First-principles data

scalar-relativistic MP2 run on free pair of neutral fluorine and vanadium atoms, lowest state identified, atoms colliding head-on, vs. initial relative kinetic energy (remark: not checked against measurements; less sure, as one determinant describes the pair poorly) finished: distance of closest approach at 3000 eV = 0.2366 angstrom
transition-state theory with Eckart tunneling on PW6B95-D3(BJ)//ωB97X-D3(BJ) run on gas-phase oxidative addition of HCl to CuCl to form CuHCl₂ (remark: the same calculation in ωB97M-V missed its lab check on rates; needs a change of spin, so may be far slower; may be far slower at low pressure; a path in another spin may be far faster) finished: log10(k∞/cm³ molecule⁻¹ s⁻¹) at 100 °C on the triplet surface = -44.0, log10(k∞/cm³ molecule⁻¹ s⁻¹) at 200 °C on the triplet surface = -37.0, log10(k∞/cm³ molecule⁻¹ s⁻¹) at 300 °C on the triplet surface = -32.5, log10(k∞/cm³ molecule⁻¹ s⁻¹) at 400 °C on the triplet surface = -29.2
rev-vdW-DF2 run on HiPr-amd adsorbed on Co(0001), HiPr-amd: N,N'-diisopropylacetamidine finished: shortest C-Co distance (adsorbate C, surface Co) = 2.00 angstrom, shortest N-Co distance (adsorbate N, surface Co) = 1.97 angstrom, maximum C-C bond length within the adsorbate = 1.53 angstrom, maximum C–N bond distance in the adsorbate = 1.51 angstrom
harmonic transition-state theory on optB88-vdW//rev-vdW-DF2 run on reaction Mo(N(CH3)2)4* + H* → Mo(N(CH3)2)3* + HN(CH3)2* on Mo(110) precovered with 4.6 H per nm², periodic surface cell of 1.75 square nanometres (remark: the same calculation in rev-vdW-DF2 missed its lab check on clean surfaces' barriers; may be too fast, as any rise to the separated fragments isn't counted) finished: log10 of the forward rate constant in s⁻¹ at 200 °C, per site at unit coverages = -0.9, log10 of the forward rate constant in s⁻¹ at 300 °C, per site at unit coverages = 1.5, log10 of the forward rate constant in s⁻¹ at 400 °C, per site at unit coverages = 3.3
HSE06 on r2SCAN geometries run on amorphous indium zinc oxide with an atomic In:Zn ratio of 1:2, In atom (bonded to 5 O; 3.27 Å from the defect) at an O vacancy (charge +2; the missing O was bonded to 3 In and 1 Zn; nearest metals In at 2.3 Å, Zn at 2.5 Å, In at 2.7 Å, In at 3.2 Å and In at 3.3 Å) (remark: such values missed their lab check, which had only other elements; a learned potential made the glass) finished: C_Q (e²qQ/h) of ¹¹⁵In = 240 MHz
optB88-vdW//rev-vdW-DF2 run on SiCl₂SiCl₃* dissociation to SiCl₃* and SiCl₂* on the Si termination of ZrSi₂(021) (c < a < b setting) (remark: not checked against measurements) finished: ΔE_rxn (species adsorbed separately) = -0.69 eV
DFT-HSE06 run on L12 TiPt3 (space group Pm-3m), r2SCAN structure finished: ρλ at constant λ = 50.2 ×10⁻¹⁶ Ω m²
ωB97M-V with measured sublimation enthalpies and rev-vdW-DF2's formation energy of the solid run on reaction Rh(CH2CHCH2)(CO)2(g) + Al(CH3)3(g) + 4/3 H2(g) → RhAl(s) + 11/9 CH3CHCH2(g) + 2 CO(g) + 7/3 CH4(g) (remark: this method missed its lab check) finished: change in enthalpy on reaction, ΔH, at 298 K = -3.67 eV